Simulation summary

Formula & Symmetry & Theory & Mean nearest-neighbour (NN) distance of palladium for a coordination number of 9 [Å] & Mean nearest-neighbour (NN) distance of iridium for a coordination number of 9 [Å] \\
\hline
monoclinic Zr2IrPdNi4Si8 & #6 & GGA-PBEsol & 2.569 & 2.639 \\